Simulation summary

a-Si3N4 with 4.3 NH2/nm² and 4.3 NH/nm², Mo(CO)6 adsorbed on a full inhibitor layer of benzenethiol (bound by PhSH + NH2* → C6H5S* + NH3; 3.4 per nm²), less one molecule per cell,, 1.16 nm² surface unit cell by r²SCAN+rVV10 (remark: one patch of a glass that a learned potential made; the slab has a lower form) → shortest oxygen–hydrogen distance, from the molecule to the surface 2.17 angstrom, height of the precursor Mo atom above the topmost heavy atom of the undisturbed layer 1.6 angstrom, q_Bader of the adsorbed molecule -0.04 e